Simulation summary

LaMg$_{3}$As$_{3}$ (space group P6$_{3}$/mmc) by r2SCAN + spin-orbit coupling (remark: The undoped crystal's own electrons and holes change the coefficient by 10 μV/K or more up to 10¹⁸ per cm³ at 900 K, and the second set's often at heavier doping and lower temperature too. Those values hang on the gap, and on giving electrons and holes the same relaxation time. r2SCAN usually makes a gap too narrow. HSE06 gives these bands a gap of 1.20 eV) → undoped conductivity over relaxation time (a, 600 K) 0.00066 ×10¹⁸ per Ω m s, undoped conductivity over relaxation time (a, 900 K) 0.033 ×10¹⁸ per Ω m s
chalcopyrite In$_{0.5}$Al$_{0.5}$As by HSE06 + spin-orbit coupling → undoped conductivity over relaxation time (a, 900 K) 0.00023 ×10¹⁸ per Ω m s, undoped conductivity over relaxation time (c, 900 K) 0.00023 ×10¹⁸ per Ω m s